crystal & symmetry & system & experiment & method & remark & result \\
\hline
SnPdTe3Se & P3m1 & +1.5% biaxial strain in the (0001) plane & - & DFT (PBEsol) & - & density of states N(E) averaged over approximately EF ± 0.2 eV 0.457 states/eV per atom; ΔE vs. the undeformed cell 2.858 meV per atom; avg. in-plane stress (+ = tension) 1.170 GPa \\
FeCo3Au3 & Cm & uniaxially strained by -3% along [100] & - & r2SCAN meta-GGA & - & density of states N(E) averaged over approximately EF ± 0.2 eV 0.526 states/eV per atom; near-EF spin polarization -49.84 %; maximum spin magnetic moment on a single atom 3.147 μB; ΔE vs. the undeformed cell 2.338 meV per atom; stress along the uniaxial loading direction (positive for tension) -1.680 GPa \\
NiAuAgIn2 & P3m1 & uniaxially strained by -2% along [11-20] & - & MS0 & - & density of states N(E) averaged over approximately EF ± 0.2 eV 0.468 states/eV per atom \\
Mg3Y2Co2 & Cmmm & +1.2% shear strain between [100] and [010] & - & BEEF-vdW & - & density of states N(E) averaged over approximately EF ± 0.2 eV 0.758 states/eV per atom; ΔE vs. the undeformed cell 0.322 meV per atom; tangential stress 0.395 GPa \\
Pt2CuAl & Cmmm & - & - & HSE06 hybrid DFT & - & density of states N(E) averaged over approximately EF ± 0.2 eV 0.213 states/eV per atom; mean Fermi velocity ⟨vF⟩ 10.36 10⁵ m/s; Hill-averaged shear modulus GH 82.46 GPa; E_Hill 218.3 GPa; relative energy vs. the P4/mmm polymorph 42.32 meV per atom; Poisson's ratio (Voigt–Reuss–Hill average) 0.324 \\
Sr6Ga2O & Fm-3m & - & - & DFT (PBEsol) & - & density of states N(E) averaged over approximately EF ± 0.2 eV 1.281 states/eV per atom; Hill-averaged shear modulus GH 10.41 GPa; E_Hill 27.83 GPa; C11 32.92 GPa; C12 25.93 GPa; C44 20.76 GPa \\
ScCu & Pm-3m & on the lattice of ScAg & - & SCAN & - & density of states N(E) averaged over approximately EF ± 0.2 eV 0.708 states/eV per atom; mean Fermi velocity ⟨vF⟩ 5.144 10⁵ m/s \\
Co6BSiGe & P-6 & spin-paired calculation & - & DFT-LDA & - & density of states N(E) averaged over approximately EF ± 0.2 eV 1.597 states/eV per atom \\
Ti2TaAl3 & Cmmm & uniaxial [100] strain of -3.6%, laterally clamped & - & DFT (PBEsol) & - & density of states N(E) averaged over approximately EF ± 0.2 eV 0.675 states/eV per atom; ΔE vs. the undeformed cell 12.94 meV per atom; stress along the uniaxial loading direction (positive for tension) -6.798 GPa \\
TaCo4Ge5 & P4/mmm & - & - & r²SCAN+SOC & - & density of states N(E) averaged over approximately EF ± 0.2 eV 0.372 states/eV per atom; maximum spin magnetic moment on a single atom 0.999 μB; magnitude of the largest atomic orbital magnetic moment 0.041 μB \\
Sc3CoIn & P63/mmc & uniaxially strained by -2.4% along [1-100] & - & DFT (PBEsol) & - & density of states N(E) averaged over approximately EF ± 0.2 eV 0.933 states/eV per atom; ΔE vs. the undeformed cell 3.290 meV per atom; stress along the uniaxial loading direction (positive for tension) -2.112 GPa \\
SrPt2SiGe & I4mm & - & - & DFT-LDA & - & density of states N(E) averaged over approximately EF ± 0.2 eV 0.527 states/eV per atom \\
Ta7Fe & I4/mmm & - & - & vdW-DF2 & - & density of states N(E) averaged over approximately EF ± 0.2 eV 1.021 states/eV per atom \\
ordered W0.5Mo0.5IrRu2 & Amm2 & - & - & optB88-vdW & - & density of states N(E) averaged over approximately EF ± 0.2 eV 0.671 states/eV per atom \\
TiRuAl5 & P4/mmm & -3% (001) biaxial strain, out-of-plane dimension fixed & - & DFT (PBEsol) & - & density of states N(E) averaged over approximately EF ± 0.2 eV 0.371 states/eV per atom; ΔE vs. the undeformed cell 26.47 meV per atom; avg. in-plane stress (+ = tension) -9.331 GPa \\
vanadium-gallium & P63/mmc & - & - & HSE06 hybrid DFT & doubtful: the average over energy may be far from the value at the Fermi level itself, and can even change the other way & density of states N(E) averaged over approximately EF ± 0.2 eV 0.705 states/eV per atom \\
Nb8Ni & Fmmm & at 4 GPa & - & HSE06 hybrid DFT & - & density of states N(E) averaged over approximately EF ± 0.2 eV 0.769 states/eV per atom \\
iron palladium & R-3m & - & FePd (CuAuI type, P4/mmm): ordered moment = 2.85 μB (for Fe) & DFT (PBEsol) & - & density of states N(E) averaged over approximately EF ± 0.2 eV 0.858 states/eV per atom; mean Fermi velocity ⟨vF⟩ 3.842 10⁵ m/s; near-EF spin polarization -67.80 %; maximum spin magnetic moment on a single atom 2.845 μB; μ_orb of the most magnetic element 0.078 μB \\
ScZr2Cu3Al3 & Amm2 & - & - & PBEsol+SOC & - & density of states N(E) averaged over approximately EF ± 0.2 eV 0.567 states/eV per atom \\
ordered Hf0.5Ti0.5Rh3 & P4/mmm & (001)-plane biaxial strain: +1.2% & - & r2SCAN meta-GGA & - & density of states N(E) averaged over approximately EF ± 0.2 eV 0.870 states/eV per atom; ΔE vs. the undeformed cell 4.698 meV per atom; avg. in-plane stress (+ = tension) 4.159 GPa \\
Ba2CoKN & P4/mmm & - & - & r²SCAN+rVV10 & - & density of states N(E) averaged over approximately EF ± 0.2 eV 0.640 states/eV per atom \\
Ca2Ir4ZnSi3 & P-4m2 & - & - & DFT (PBEsol) & - & density of states N(E) averaged over approximately EF ± 0.2 eV 0.318 states/eV per atom; Hill-averaged shear modulus GH 56.25 GPa; E_Hill 151.3 GPa; C11 238.8 GPa; C12 112.3 GPa; C13 132.1 GPa \\
InHfTi2N4 & P2/m & strained +6.75% in shear between [001] and [010] & - & DFT (PBEsol) & - & density of states N(E) averaged over approximately EF ± 0.2 eV 0.463 states/eV per atom; ΔE vs. the undeformed cell 22.11 meV per atom; tangential stress 9.713 GPa \\
FeRu2Rh & I-4m2 & - & - & DFT-LDA & not the ground state & density of states N(E) averaged over approximately EF ± 0.2 eV 1.259 states/eV per atom; mean Fermi velocity ⟨vF⟩ 4.474 10⁵ m/s; maximum spin magnetic moment on a single atom 0.000 μB \\
UReB3 & P63/mmc & +1.6% uniaxial strain along [11-20] & - & optB86b-vdW & - & density of states N(E) averaged over approximately EF ± 0.2 eV 0.755 states/eV per atom; ΔE vs. the undeformed cell 4.526 meV per atom; stress along the uniaxial loading direction (positive for tension) 7.898 GPa \\
Ag5CoSn2 & R3m & - & - & r2SCAN meta-GGA & - & density of states N(E) averaged over approximately EF ± 0.2 eV 0.304 states/eV per atom; near-EF spin polarization -26.33 %; maximum spin magnetic moment on a single atom 1.807 μB \\
B2 IrAl & - & at 8 GPa & - & DFT (PBEsol) & - & density of states N(E) averaged over approximately EF ± 0.2 eV 0.275 states/eV per atom; mean Fermi velocity ⟨vF⟩ 4.480 10⁵ m/s \\
HfMoW2Si4 & Pmmm & - & - & DFT-LDA & - & density of states N(E) averaged over approximately EF ± 0.2 eV 0.599 states/eV per atom \\
CsCuAs & C2/m & (100)-plane biaxial strain: -1% & - & HSE12s & - & density of states N(E) averaged over approximately EF ± 0.2 eV 0.309 states/eV per atom \\
Pd3Se2 & R32 & - & - & SCAN+rVV10 & - & density of states N(E) averaged over approximately EF ± 0.2 eV 0.351 states/eV per atom \\
CuNiO2 & I4122 & +3% (100) biaxial strain, out-of-plane dimension fixed & - & r2SCAN meta-GGA & - & density of states N(E) averaged over approximately EF ± 0.2 eV 0.670 states/eV per atom; avg. in-plane stress (+ = tension) 12.33 GPa \\
FePtNi3 & Imm2 & - & - & r2SCAN meta-GGA & - & density of states N(E) averaged over approximately EF ± 0.2 eV 0.836 states/eV per atom; near-EF spin polarization -63.22 %; maximum spin magnetic moment on a single atom 3.163 μB \\